## GeRuO4 [Cmmm]
r²SCAN results
energy of formation: -1.45 eV/atom

## CsTi15O6N12 [P-31m]
r²SCAN results
bulk modulus: 122 GPa

## Ru10Ir17 [F-43m]
r²SCAN results
volume: 14.0 Å³/atom

## hexagonal Rb2Hf3Te7 [P63/m]
r2SCAN+rVV10 results
volume: 37.5 Å³/atom

## monoclinic HfTaV2ReOs [Cm]
r²SCAN results
shear modulus: 91 GPa
Young's modulus: 244 GPa

## Ba3Ti2Nb2O12 [R3m]
r²SCAN results
energy of formation: -3.23 eV/atom

## monoclinic ordered CsTe0.5Se1.5 [P21/c]
r2SCAN+rVV10 results
net moment: 0.00 μB/atom

## triclinic K3SbO [P1], H at an interstitial site
the study of a defect (r2SCAN, against HSE06's band edges) results
defect's formation energy in mid-gap, under the growth that favours it: 0.77 eV

## orthorhombic SrIrAl4 [Pmma], (102) slab
r²SCAN results
work function: 3.37 eV

## orthorhombic MnCrO4 [Cmcm]
r2SCAN+U results
calculated band gap: 0.65 eV

## cubic Ca6HfO8 [Fm-3m], neutral O vacancy, O-rich conditions
r²SCAN results
defect formation energy: 7.20 eV

## hexagonal Mg2PtSi [P63/mmc]
r²SCAN results
shear modulus: 69 GPa
Young's modulus: 170 GPa